post-perovskite CaO3Rh(130) surface, slab: large by r²SCAN → E_ads(H) from r2SCAN -1.53 eV, ΔE_CH3* (r2SCAN) -0.19 eV, r²SCAN adsorption energy difference ΔE_H − ΔE_CH3 -1.35 eV
Al5Cu5Pb2(010) surface (Cmmm), slab: large by r²SCAN → E_ads(H) from r2SCAN -0.306 eV
Al2CTa4(111) surface (Fd-3m) by r²SCAN → E_ads(H) from r2SCAN -1.291 eV
Pd9Si2 (Pnma) by r²SCAN → E_ads(H) from r2SCAN -0.55 eV
AuFePd2(111) surface (P4/mmm), slab: large by r²SCAN → E_ads(H) from r2SCAN -0.47 eV, ΔE_CO* (r2SCAN) -1.441 eV, r²SCAN adsorption energy difference ΔE_H − ΔE_CO 0.98 eV
C31Zr32(100) surface (Pm-3m) by r²SCAN → E_ads(H) from r2SCAN -1.34 eV
C2Hf2Zr(0001) surface (R-3m) by r²SCAN → E_ads(H) from r2SCAN -1.57 eV
ScTi9N9 (P-1) by r²SCAN → E_ads(H) from r2SCAN -0.68 eV, ΔE_OH* (r2SCAN) -1.348 eV, r²SCAN adsorption energy difference ΔE_H − ΔE_OH 0.67 eV
ScZr3 (P63/mmc) by r²SCAN → E_ads(H) from r2SCAN -1.22 eV
Zr3As (P42/n), (110) surface, slab: large by r²SCAN → E_ads(H) from r2SCAN -1.01 eV
Co2Ir3(0001) surface (R-3m) by r²SCAN → E_ads(H) from r2SCAN -0.349 eV
Co3Fe2(110) surface (I4/mmm), slab: large by r²SCAN → E_ads(H) from r2SCAN -0.68 eV